Simulation summary

Within ωB97M-V/SMD//B3LYP-D4, TS3, aqueous H₂O₂ attack on the In-O bond of InCl₂(H₂O)-OIn(OH)₂(H₂O) (In₂O₃ cluster), O-O bond of H₂O₂ retained (3 further explicit waters, etchant at 1 mol/L, a path on which the metal first binds the new group; at this point: In-O breaks) is found to have a Wiberg bond index of the In–O bond to the leaving group of 0.07, a net atomic charge of the indium centre from intrinsic atomic orbitals of 1.31 e and an IAO partial charge of the leaving oxygen atom of -0.90 e.